Simulation summary

| Compound | Symmetry | Method | Result |
|---|---|---|---|
| spinel AgIn₅S₈ | - | r2SCAN | B/G 3.26; longitudinal sound velocity 4.60 km/s; transverse acoustic velocity 2.15 km/s; average sound velocity 2.42 km/s; θ_D 253 K; amorphous limit of the lattice thermal conductivity 0.61 W m-1 K-1 |
| Zr₆Ir₅Cu | Immm | r2SCAN | zirconium 4d occupation number per atom 3.0; DOS-weighted average of E − E_F over occupied Zr 4d states -3.28 eV; iridium 5d occupation number per atom 8.0; DOS-weighted average of E − E_F over occupied Ir 5d states -3.57 eV; copper 3d occupation number per atom 9.7; DOS-weighted average of E − E_F over occupied Cu 3d states -3.55 eV |
| Ca₃Ce₂UN₆ | C2/m | r2SCAN | Ce atomic magnetic moment μ(Ce) 0.47 μB; U atomic magnetic moment μ(U) -0.88 μB |
| K₂YSbSe₄ | P2/m | r2SCAN+rVV10 | selenium 4p occupation number per atom 4.8; band center ε_4p − E_VBM of occupied Se states -1.99 eV |
| RbMgCl₃ | P6₃/mmc | HSE06 | calculated bandgap energy 6.45 eV |
| SrBi₄Si₃O₁₃ | P6₃ | r2SCAN | bismuth 6s occupation number per atom 1.8; band center ε_6s − E_VBM of occupied Bi states -7.94 eV; bismuth 6p occupation number per atom 1.3; band center ε_6p − E_VBM of occupied Bi states -3.72 eV; silicon 3p occupation number per atom 0.9; band center ε_3p − E_VBM of occupied Si states -4.22 eV |
| C1b MnPtSn | - | r2SCAN | Fermi-level density of states 0.56 per eV per atom |
| Ra₂HOAt | C2/m | r2SCAN | r2SCAN band gap without spin-orbit coupling 3.08 eV |